## Y2C3N6 (C2/m)
HSE results
ΔHf: -0.85 eV/atom

## SnAg2Se3 (Imm2)
r²SCAN results
ΔHf: -0.28 eV/atom

## WTaTi (P3m1)
GGA-PBEsol results
ΔHf: -0.04 eV/atom

## Sn2Cu2PdNi3 (Pn-3m)
GGA-PBEsol results
ΔHf: -0.21 eV/atom

## ordered SrSn0.75Si0.125Ge0.125 (Fmm2)
GGA-PBEsol results
ΔHf: -0.67 eV/atom

## ordered Ge2Sb2S2.5Te2.5 (Cm)
HSE results
remark: doubtful: it includes the strain energy of another functional's geometry
ΔHf: -0.04 eV/atom

## MoVTa4 (I4/mmm)
HSE results
ΔHf: -0.06 eV/atom

## ordered Ca5N2Se0.5S1.5 (P1)
HSE results
ΔHf: -1.37 eV/atom

## Sr2SnI6 (C2/m)
r²SCAN+rVV10 results
remark: doubtful: it includes the strain energy of another functional's geometry
ΔHf: -1.72 eV/atom

## Nb4CoNi7 (P-3m1)
PET-OMat-S (machine-learned potential) results
ΔHf: -0.18 eV/atom

## MgAu2F8 (C2/m), sheet, 1 layer
r²SCAN+rVV10 results
ΔHf: -1.85 eV/atom

## Ga2NbTa2 (P4/mbm)
GGA-PBEsol results
ΔHf: -0.33 eV/atom

## BaSbAs (P3m1)
r²SCAN+SOC results
remark: doubtful: it includes the strain energy of another functional's geometry
ΔHf: -0.85 eV/atom

## Zn2Cd2KAs3 (R-3m)
r²SCAN+SOC results
remark: doubtful: it includes the strain energy of another functional's geometry
ΔHf: -0.37 eV/atom

## Sn2SrO3 (Cmcm)
AM05 results
remark: doubtful: it includes the strain energy of another functional's geometry
ΔHf: -1.81 eV/atom

## ordered Cd0.3Hg0.1Zn0.6S (Pm)
SevenNet-l3i5 (machine-learned potential) results
ΔHf: -0.67 eV/atom